Simulation summary

With r²SCAN, we obtain for CaMg3Cu2 (P6/mmm) a formation enthalpy of -0.07 eV atom⁻¹. With r²SCAN, we obtain for Ce2ThO6 (I4/mmm, #139) a formation enthalpy of -3.87 eV atom⁻¹. With r²SCAN, we obtain for AlRuF6 (R-3, #148) a formation enthalpy of -2.82 eV atom⁻¹. Calculations on FeNi12Rh5 (Cmmm) with r²SCAN yield a formation enthalpy of -0.01 eV atom⁻¹. With r²SCAN, we obtain for RbNbO(P2O7) (P2_1/c, #14) a formation enthalpy of -2.59 eV atom⁻¹. With r²SCAN, we obtain for Li2PaMoO6 (P-1) a formation enthalpy of -2.74 eV atom⁻¹. With r²SCAN, we obtain for Rh2GaAl8 (C2/m) a formation enthalpy of -0.46 eV atom⁻¹. Calculations on La2YPt2AgIn3 (Amm2, #38) with r²SCAN yield a formation enthalpy of -0.92 eV atom⁻¹. Calculations on MgSnN (C2/m, #12) with r2SCAN+rVV10 yield a formation enthalpy of -0.46 eV atom⁻¹. Calculations on Mg8RhPd2 (C2/m, #12) with r²SCAN yield a formation enthalpy of -0.39 eV atom⁻¹. With r²SCAN, we obtain for Pt7ZnGe2 (I4/mmm, #139) a formation enthalpy of -0.40 eV atom⁻¹. With r²SCAN, we obtain for Zr3Rh (I-42m, #121) a formation enthalpy of -0.44 eV atom⁻¹. Calculations on C8H8O2Se (P-1, #2) with r2SCAN+rVV10 yield a formation enthalpy of -0.18 eV atom⁻¹. Calculations on Cr2TiSe4 (C2/m, #12) with r²SCAN yield a formation enthalpy of -1.01 eV atom⁻¹. With r²SCAN, we obtain for CaMg3Pd2 (P6/mmm, #191) a formation enthalpy of -0.50 eV atom⁻¹. With r2SCAN+rVV10, we obtain for Ta2NbTe6 (C2/m) a formation enthalpy of -0.47 eV atom⁻¹.